{"formula": "amorphous In-Zn mixed oxide with a molar In-to-Zn ratio of 1:1", "case": "In atom (bonded to 5 O; 3.33 Å from the defect) at interstitial H (charge +1; as a hydroxyl; nearest metals Zn at 2.5 Å, Zn at 2.5 Å, In at 2.8 Å, In at 2.9 Å and In at 3.1 Å)", "xc": "HSE06 on r2SCAN geometries", "remark": "such values missed their lab check, which had only other elements; a learned potential made the glass", "¹¹⁵In NMR quadrupolar coupling parameter C_Q [MHz]": 183}
{"formula": "glassy InGaZnO4", "case": "In atom (bonded to 7 O; 2.75 Å from the defect) at interstitial H (charge +1; as a hydroxyl; nearest metals Zn at 2.2 Å, Zn at 2.4 Å, Zn at 2.7 Å, In at 2.7 Å and In at 2.9 Å)", "xc": "LAK on r2SCAN geometries", "remark": "such values missed their lab check, which had only other elements; a learned potential made the glass", "¹¹⁵In NMR quadrupolar coupling parameter C_Q [MHz]": -228}
{"formula": "glassy In2O3", "case": "In atom (neighbours O at 2.21, 2.23, 2.26, 2.27 and 2.32 Å; H at 1.86 Å; nearest metal In at 3.32 Å; 1.86 Å from the defect) at an O vacancy holding one H (charge +1; as H on metal; the missing O was bonded to 3 In; nearest metals In at 2.3 Å, In at 2.7 Å, In at 2.8 Å, In at 2.8 Å and In at 3.6 Å)", "xc": "HSE06 on r2SCAN geometries", "remark": "such values missed their lab check, which had only other elements; a learned potential made the glass", "¹¹⁵In NMR quadrupolar coupling parameter C_Q [MHz]": -205, "asymmetry η_Q of the quadrupole coupling tensor": 0.69}
{"formula": "amorphous InGaZnO_x (In/Ga/Zn molar ratio 1/2/1)", "case": "In atom (bonded to 5 O; 3.55 Å from the defect) at an O vacancy holding two H (charge +2; as one H on metal and a hydroxyl; the missing O was bonded to 1 In, 2 Ga and 1 Zn; nearest metals Ga at 1.7 Å, Ga at 2.2 Å, In at 2.4 Å, Zn at 2.5 Å and Zn at 3.6 Å)", "xc": "LAK on r2SCAN geometries", "remark": "such values missed their lab check, which had only other elements; a learned potential made the glass", "¹¹⁵In NMR quadrupolar coupling parameter C_Q [MHz]": 230}
{"formula": "amorphous In-Ga mixed oxide with a molar In-to-Ga ratio of 1:1", "case": "In atom (bonded to 5 O; 3.34 Å from the defect) at interstitial H (charge -1; as H on metal; nearest metals Ga at 1.7 Å, In at 2.0 Å, Ga at 3.3 Å, In at 3.3 Å and In at 3.4 Å)", "xc": "HSE06 on r2SCAN geometries", "remark": "such values missed their lab check, which had only other elements; a learned potential made the glass; usually not the lowest form at this charge", "¹¹⁵In NMR quadrupolar coupling parameter C_Q [MHz]": -240}
{"formula": "amorphous In-Ga mixed oxide with a molar In-to-Ga ratio of 3:1", "case": "In atom (bonded to 5 O; to 6 O without the defect; 2.52 Å from the defect) at an O vacancy holding one H (charge +1; as H on metal; the missing O was bonded to 3 In and 1 Ga; nearest metals Ga at 1.7 Å, In at 2.2 Å, In at 2.5 Å, Ga at 3.3 Å and In at 3.4 Å)", "xc": "LAK on r2SCAN geometries", "remark": "such values missed their lab check, which had only other elements; a learned potential made the glass", "¹¹⁵In NMR quadrupolar coupling parameter C_Q [MHz]": 131}
{"formula": "amorphous In-Ga-Zn oxide (In:Ga:Zn = 4:2:3)", "case": "In atom (with a share of the trapped electrons; neighbours O at 2.13, 2.31, 2.35 and 2.35 Å; nearest metal Zn at 2.99 Å; 1.78 Å from the defect) at an O vacancy (charge 0; the missing O was bonded to 3 In and 1 Zn; nearest metals In at 1.8 Å, Zn at 1.8 Å, In at 2.5 Å, In at 3.1 Å and Zn at 3.6 Å)", "xc": "HSE06 on r2SCAN geometries", "remark": "such values missed their lab check, which had only other elements; a learned potential made the glass; the sign means little, as η is near 1", "¹¹⁵In NMR quadrupolar coupling parameter C_Q [MHz]": -286, "asymmetry η_Q of the quadrupole coupling tensor": 0.90}
{"formula": "amorphous InGaZnO_x (In/Ga/Zn molar ratio 2/1/3)", "case": "In atom (bonded to 5 O; 3.67 Å from the defect) at an O vacancy holding one H (charge +1; as H on metal; the missing O was bonded to 1 In, 1 Ga and 2 Zn; nearest metals Ga at 1.8 Å, Zn at 2.0 Å, Zn at 2.4 Å, In at 2.6 Å and Zn at 3.5 Å)", "xc": "LAK on r2SCAN geometries", "remark": "such values missed their lab check, which had only other elements; a learned potential made the glass", "¹¹⁵In NMR quadrupolar coupling parameter C_Q [MHz]": 369}
{"formula": "amorphous In-Zn mixed oxide with a molar In-to-Zn ratio of 2:1", "case": "In atom (bonded to 6 O; 3.17 Å from the defect) at interstitial H (charge -1; as a hydroxyl; nearest metals Zn at 2.6 Å, In at 2.7 Å, In at 2.8 Å, Zn at 2.9 Å and In at 3.1 Å)", "xc": "HSE06 on r2SCAN geometries", "remark": "such values missed their lab check, which had only other elements; a learned potential made the glass; it may ionize in a larger cell; metals trap two of the electrons, and in HSE06 such forms are almost never as stable as charge +1", "¹¹⁵In NMR quadrupolar coupling parameter C_Q [MHz]": 209}
{"formula": "amorphous InGaZnO_x (In/Ga/Zn molar ratio 5/1/3)", "case": "In atom (bonded to 6 O at 2.14 to 2.22 Å), defect-free, quenched sample 1", "xc": "r2SCAN meta-GGA", "remark": "such values missed their lab check, which had only other elements; a learned potential made the glass", "¹¹⁵In NMR quadrupolar coupling parameter C_Q [MHz]": 114, "asymmetry η_Q of the quadrupole coupling tensor": 0.77}
{"formula": "amorphous InGaZnO_x (In/Ga/Zn molar ratio 2/1/1)", "case": "In atom (bonded to 5 O at 2.06 to 2.35 Å), defect-free, quenched sample 4", "xc": "r2SCAN meta-GGA", "remark": "such values missed their lab check, which had only other elements; a learned potential made the glass", "¹¹⁵In NMR quadrupolar coupling parameter C_Q [MHz]": -285, "asymmetry η_Q of the quadrupole coupling tensor": 0.55}
{"formula": "amorphous InGaZnO_x (In/Ga/Zn molar ratio 1/1/2)", "case": "In atom (bonded to 5 O; 3.32 Å from the defect) at an O vacancy (charge +2; the missing O was bonded to 1 In and 3 Zn; nearest metals Zn at 2.0 Å, Zn at 2.0 Å, Zn at 2.3 Å, In at 2.4 Å and In at 3.3 Å)", "xc": "HSE06 on r2SCAN geometries", "remark": "such values missed their lab check, which had only other elements; a learned potential made the glass; includes a lasting rearrangement of the glass; the sign means little, as η is near 1", "¹¹⁵In NMR quadrupolar coupling parameter C_Q [MHz]": -199}
{"formula": "amorphous InGaZnO_x (In/Ga/Zn molar ratio 4/1/1)", "case": "In atom (bonded to 6 O; 3.95 Å from the defect) at interstitial H (charge -1; as H on metal; nearest metals In at 1.8 Å, Zn at 2.1 Å, In at 2.6 Å, Zn at 2.8 Å and In at 3.0 Å)", "xc": "LAK on r2SCAN geometries", "remark": "such values missed their lab check, which had only other elements; a learned potential made the glass; usually not the lowest form at this charge", "¹¹⁵In NMR quadrupolar coupling parameter C_Q [MHz]": 155}
{"formula": "amorphous InGaZnO_x (In/Ga/Zn molar ratio 3/2/1)", "case": "In atom (bonded to 5 O; 2.87 Å from the defect) at interstitial H (charge +1; as a hydroxyl; nearest metals In at 2.5 Å, In at 2.7 Å, In at 2.7 Å, In at 2.9 Å and Ga at 2.9 Å)", "xc": "r2SCAN meta-GGA", "remark": "such values missed their lab check, which had only other elements; a learned potential made the glass", "¹¹⁵In NMR quadrupolar coupling parameter C_Q [MHz]": -280, "asymmetry η_Q of the quadrupole coupling tensor": 0.87}
{"formula": "amorphous InGaZnO_x (In/Ga/Zn molar ratio 10/1/1)", "case": "In atom (bonded to 5 O; 3.37 Å from the defect) at an O vacancy (charge +2; the missing O was bonded to 4 In; nearest metals In at 2.3 Å, In at 2.4 Å, In at 2.4 Å, In at 2.8 Å and In at 3.4 Å)", "xc": "HSE06 on r2SCAN geometries", "remark": "such values missed their lab check, which had only other elements; a learned potential made the glass; the sign means little, as η is near 1", "¹¹⁵In NMR quadrupolar coupling parameter C_Q [MHz]": 161}
{"formula": "amorphous InGaZnO_x (In/Ga/Zn molar ratio 3/1/2)", "case": "In atom (bonded to 5 O at 2.10 to 2.23 Å), defect-free, quenched sample 2", "xc": "r2SCAN with semicore states", "remark": "such values missed their lab check, which had only other elements; a learned potential made the glass", "¹¹⁵In NMR quadrupolar coupling parameter C_Q [MHz]": -186}